[r²SCAN] orthorhombic YMg2Ru in #63: stiffness coefficient c11 = 94.6 GPa, stiffness coefficient c12 = 58.2 GPa, stiffness coefficient c13 = 63.0 GPa, stiffness coefficient c22 = 107 GPa, stiffness coefficient c23 = 44.7 GPa, stiffness coefficient c33 = 91.3 GPa